At the harmonic transition-state theory on RPBE//rev-vdW-DF2 level, the decomposition of surface-bound CH$_2$CHCH to surface-bound CHCHCH and hydrogen adatom on Mo(110) shows a log10 k$_{fwd}$ (s⁻¹) at 200 °C of 10.1, a log10 k$_{fwd}$ (s⁻¹) at 300 °C of 10.7, a log10 k$_{fwd}$ (s⁻¹) at 400 °C of 11.1 and a log10 of the reverse rate coefficient in s⁻¹ per surface site at 300 °C, for unit coverages of the reacting species of 6.1.
According to r²SCAN, the O$_2$ interstitial in amorphous In-Ga oxide with a cation ratio of In:Ga = 3:1 (at a site beside a void where it rests at charge 0 as a triplet O2 molecule, with O bonded to In at 2.64 Å, and O bonded to In at 2.51 Å, In at 2.51 Å, Fermi level at the conduction band minimum, against O2 gas) (remark: a learned potential made the glass; not checked against measurements, and a related check on crystals missed; without dispersion; one site in one model) has a ΔE$_f$ (charge 0) of 1.18 eV.
According to r²SCAN, a Ga atom (bonded to 4 O; 3.92 Å from the defect) at interstitial H (charge +1; as a hydroxyl; nearest metals In at 2.7 Å, Ga at 2.7 Å, In at 2.7 Å, Ga at 2.8 Å and In at 2.9 Å) in indium gallium oxide (amorphous, 1 In per 1 Ga) (remark: such values missed their lab check; a learned potential made the glass; includes a lasting rearrangement of the glass) has a nuclear quadrupole coupling constant C_Q of ⁷¹Ga of 8.5 MHz and a η$_Q$ of 0.69.
At the rev-vdW-DF2 level, the reaction Al(Me-amd)(CH3)2* → Al(CH3)2* + Me-amd* on Cu(111) (Me-amd: N,N'-dimethylacetamidinate) (remark: this method missed its lab check; the top lies below the separated reactants or products) shows an activation energy from the adsorbed reactant of 0.52 eV and an E$_{TS}$ − E(gas-phase reactant) of -0.43 eV.
According to ωB97M-V/C-PCM//B3LYP-D4, the aqueous cleavage of the Si-N bond of Si(OH)3-NH2 (a cluster model of silicon nitride) by water (helped by ethylenediamine) (3 further explicit waters, etchant at 1 mol/L, associative path) (remark: this method missed its lab check) has a relative Gibbs energy of the pre-reactive complex (25 °C, separated reactants as zero) of 12.1 kJ/mol, an activation free energy ΔG‡ from the isolated reactants to TS1 at 25 °C (H transfer with formation of the Si-O bond) of 42.3 kJ/mol, a free energy of intermediate 1 (adduct) at 25 °C with respect to the separated reactants of 19.8 kJ/mol, a G(INT2, adduct) − G(separated reactants) at 25 °C of -8.0 kJ/mol, a free energy of the third transition state (Si-N bond breaking) with respect to the isolated reactants at 25 °C of 6.4 kJ/mol and a product-complex free energy at 25 °C, referenced to the free reactants of -36.4 kJ/mol.
According to ωB97M-V//r2SCAN+rVV10, the reaction OH* + EtOH → OEt* + H2O (EtOH = ethanol) on (0001) surface of β-Si$_3$N$_4$ with 6.0 OH and 6.0 NH groups per square nanometre (1.50 nm² cell) (remark: not checked against measurements; the slab has a lower form) has a reaction energy before product desorption, relative to the separated reactants of -0.66 eV, a reaction energy including product desorption, relative to the separated reactants of -0.15 eV and an energy cost of desorbing the volatile by-product of 0.52 eV.
According to scalar-relativistic PBE0, an isolated neutral C–Zr atom pair (lowest electronic state found, relative to the separate atoms) (remark: not checked against measurements) has an interatomic potential energy U(r) at r = 0.125 Å of 11118.0 eV, an interatomic potential energy U(r) at r = 0.15 Å of 8022.3 eV, an interatomic potential energy U(r) at r = 0.2 Å of 4681.2 eV, an interatomic potential energy U(r) at r = 0.25 Å of 3035.8 eV, an interatomic potential energy U(r) at r = 0.3 Å of 2032.6 eV and an interatomic potential energy U(r) at r = 0.35 Å of 1392.1 eV.
According to r2SCAN+rVV10 on rescaled rev-vdW-DF2 geometries, substitutional Ru at a lattice site 4.0 Å below the ferromagnetic Ni(111) surface (remark: the same calculation in rev-vdW-DF2 missed its lab check on pure metals) has an incorporation energy of Ru in place of Ni with respect to crystalline Ru and ferromagnetic crystalline Ni of 0.47 eV.
According to r²SCAN, a germanium dangling bond with three silicon neighbors near the interface between SiO$_2$ and relaxed Si$_{0.75}$Ge$_{0.25}$(001) (0.5 Å into the Si0.75Ge0.25 from interface 2, total charge 0, reaction: Ge• + H2 → Ge-H + H) (remark: one path at one site in one model; the end was held apart, and is no minimum; the same calculation in HSE06 missed its lab check) has an E$_{FS}$ relative to neutral DB + H$_2$(g) of 1.42 eV.
At the r2SCAN+rVV10 level, the reaction O-H* + SiHCl3 → O-SiHCl2* + HCl on dried amorphous SiO$_2$ with 1.4 × 10¹⁴ free OH/cm² and strained, exposed surface Si (1.45 nm² cell) (remark: one patch of a glass that a learned potential made; the slab has a lower form) shows a length of the Si-O bond created by the reaction, measured in the product of 1.62 angstrom.
According to r²SCAN, a Zn atom (bonded to 4 O; 3.55 Å from the defect) at an O vacancy holding one H (charge +1; as H on metal; the missing O was bonded to 2 In and 2 Zn; nearest metals Zn at 2.0 Å, Zn at 2.1 Å, In at 2.1 Å, In at 2.4 Å and Zn at 3.4 Å) in indium zinc oxide (amorphous, 1 In per 2 Zn) (remark: not checked against measurements; a learned potential made the glass; without the cell's charged background, about 0.2 eV higher per unit of positive charge; with the core hole its sign may differ) has an initial-state Zn 1s core-level shift (CLS) from the mean Zn binding energy in the defect-free film of 0.05 eV and a change in the atom's initial-state Zn 1s binding energy on introducing the defect of -0.01 eV.
According to HSE06-D3(BJ)//r2SCAN+rVV10, the reaction GaCl2* + F* + SiCl4(g) → GaCl3* + SiFCl3(g) at the added Ga atom (originally bonded to 6 F) on GaF3(01-12) with one added GaF3 unit (2.01 nm² cell) (remark: not checked against measurements) has a reaction energy of the ligand's uptake of -0.60 eV.